DFT results

TaNbN₂ in P3m1, trigonal, Sn(Nb) (site 1 of 4), x_Sn = 25%
functional: HSE06
density of states N(E) averaged over approximately EF ± 0.4 eV: 0.283 states/eV per atom

RuIrCuAl in P4mm, tetragonal
functional: MACE-MPA-0 (machine-learned potential)
ΔEf: -0.19 eV/atom

Fe₄Pt₃Ni (110) in P4/mmm, tetragonal, 9.4 Å thick layer
functional: LDA
total magnetic moment per atom: 1.67 μ_B/atom

CaMg₁₁Pd in P1̄, triclinic, neutral V(Mg) (next to 2 Ca, 9 Mg and 1 Pd), simulation box of 26 atoms
functional: PBEsol
density of states N(E) averaged over approximately EF ± 0.4 eV: 0.501 states/eV per atom

Mg₅Zn₃O₈ in P3m1, trigonal, Li(Mg) (site 1 of 5), substituted fraction x = 1/15
functional: r2SCAN
remark: doubtful: two programs disagree under PBEsol
net μ_spin per cell: 1 Bohr magnetons

wurtzite AlAs in P6₃mc, hexagonal, neutral V(As), simulation box of 48 atoms
functional: PBEsol
remark: doubtful: the moment doesn't fit the electron count, so bands are partly filled on this k-mesh
net μ_spin per cell: 0.750 Bohr magnetons
max. atomic spin moment ms: 0.097 Bohr magnetons

Cs4IrO4 in C2/m
functional: PBEsol+SOC
max. atomic spin moment ms: 1.318 Bohr magnetons
maximum on-site orbital magnetic moment (absolute value): 0.127 Bohr magnetons

Ba₃NiO₄ in R3̄c, rhombohedral, As(O) (next to 1 Ni), substituted fraction x = 1/16
functional: PBEsol
net μ_spin per cell: 7 Bohr magnetons
max. atomic spin moment ms: 1.247 Bohr magnetons

BaMgS₂O₈ in R3̄, rhombohedral, neutral V(Ba), simulation box of 48 atoms
functional: r2SCAN+D3(BJ)
net μ_spin per cell: 2 Bohr magnetons
max. atomic spin moment ms: 0.111 Bohr magnetons

Sn5Ge5Si2 in P3m1, P substituting for Ge (site 1 of 5), 1 in 15
functional: HSE06
theoretical energy of the lowest unoccupied state relative to the highest occupied state: 0.000 eV

AgCu6 in R-3
functional: r2SCAN
average volume per atom: 12.3 Å³/atom

Co7Cu3 in P3m1, Li substituting for Cu (site 1 of 3), 8.33% Li
functional: vdW-DF-cx
density of states N(E) averaged over approximately EF ± 0.4 eV: 0.872 states/eV per atom
spin polarization near EF: -46.87 %
net μ_spin per cell: 43.11 Bohr magnetons
max. atomic spin moment ms: 1.558 Bohr magnetons

Zr₂FeSi₂ (100) in P4/mbm, tetragonal, 6.1 Å thick layer
functional: PET-OMat-S (machine-learned potential)
γ_surf: 2.07 J/m^2

CaMgAu₂ in P4/mmm, tetragonal, neutral Mg(Ca), simulation box of 32 atoms
functional: SG4
density of states N(E) averaged over approximately EF ± 0.4 eV: 0.382 states/eV per atom

Ca2Mg3Zn in P63/mmc, (10-10) surface, 15.9 Å film
functional: r2SCAN
theoretical band gap: 0.00 eV

CoAu₂In₂ in P3m1, trigonal, Cu(Au) (11-fold site), substituted fraction x = 1/12
functional: r2SCAN
length of lattice vector a: 4.440 Å
unit cell dimension c: 5.578 Å
mean dopant–neighbour distance over the 11 closest atoms: 2.813 Å
ΔV_atom/V_atom: -1.088 %